Simulation summary

Compound  Case  Method  Remark  Result
gaseous MoCp  name: (cyclopentadienyl)molybdenum  PBE0-D3(BJ)//ωB97X-D3(BJ)  not checked against measurements  vertical electron affinity 0.83 eV; EA_adiab 0.97 eV; anion VDE 1.05 eV
gaseous AlF3  name: aluminium trifluoride  ωB97M-V//ωB97X-D3(BJ)  not checked against measurements  vertical electron affinity 0.13 eV; EA_adiab 0.83 eV; anion VDE 1.98 eV
gaseous TaH2  name: tantalum dihydride  CCSD(T)//ωB97X-D3(BJ)  not checked against measurements; a ground state's spin is unsure; spin-contaminated; not a one-electron transition, so may not be a spectrum's first strong band  vertical electron affinity 0.98 eV
gaseous ReI3  name: rhenium triiodide  ωB97M-V//ωB97X-D3(BJ)  not checked against measurements; probably a little low, as the bonds to iodine come out too short  vertical electron affinity 2.55 eV; anion VDE 3.33 eV
gaseous Co(CO)2(NO)(PH3)  name: dicarbonyl(nitrosyl)(phosphine)cobalt  r2SCAN-D4//ωB97X-D3(BJ)  not checked against measurements; the double hybrid and the other functionals disagree  vertical electron affinity 0.50 eV
gaseous Co(CO)  name: carbonylcobalt  PBE0-D3(BJ)//ωB97X-D3(BJ)  not checked against measurements  vertical electron affinity 0.76 eV; EA_adiab 0.81 eV; anion VDE 0.83 eV
gaseous RuI(CO)3  name: tricarbonyliodoruthenium  ωB97M-V//ωB97X-D3(BJ)  not checked against measurements; probably a little low, as the bonds to iodine come out too short  vertical electron affinity 2.46 eV; anion VDE 3.46 eV
gaseous WO  name: tungsten monoxide  PBE0-D3(BJ)//ωB97X-D3(BJ)  not checked against measurements; includes a large, rough spin-orbit shift; a ground state's spin is unsure  vertical electron affinity 0.99 eV; EA_adiab 1.05 eV